First-principles data

SiC in P63mc, As on Si's site at the C core of the basal 90° Shockley partial, 4H polytype, Burgers vector 1/3⟨1-100⟩, line along ⟨11-20⟩, glide plane (0001), core structure: glide set, with the single-period reconstruction, one defect per 12.3 Å of line by dielectric-dependent r2SCAN hybrid on r2SCAN geometries (remark: the same calculation in r2SCAN missed its lab check in Si; the clean core has a lower form, which was corrected for) -> defect–dislocation binding energy for q = +1, positive for attraction 0.25 eV
Si in Fd-3m, interstitial Cl at the Frank partial of vacancy type, Burgers vector 1/3⟨111⟩, line along ⟨110⟩, fault plane (111), core structure: 5/7 ring, with every atom fourfold, one defect per 15.4 Å of line by r2SCAN meta-GGA (remark: this method missed its lab check) -> defect–dislocation binding energy at E_F = E_V + 0.15 eV, positive for attraction 2.23 eV, defect–dislocation binding energy at E_F = E_V + 0.54 eV, positive for attraction 2.31 eV